Calculations on the initial uptake of MoOCl4 with no inhibitor on O-covered W(110) (θ = 0.5 ML, threefold hollow, 2×1) versus amorphous SiO2 (4.1 OH per nm²) (precursor partial pressure 10 Pa) with transition-state theory on optB88-vdW//r2SCAN+rVV10 (no better than guessing on published processes) (remark: r2SCAN+rVV10 missed its lab check on sticking probabilities; first steps on ideal surfaces, not a film's selectivity; one patch of a glass that a learned potential made; the slab has a lower form; this approach missed its lab check on selectivity; uptake on O-covered W may be too high) yield a decimal logarithm of the uptake-rate ratio O-covered W : SiO2 at 250 °C of 1.1, a decimal logarithm of the uptake-rate ratio O-covered W : SiO2 at 400 °C of 1.9 and a decimal logarithm of the uptake-rate ratio O-covered W : SiO2 at 550 °C of 2.3.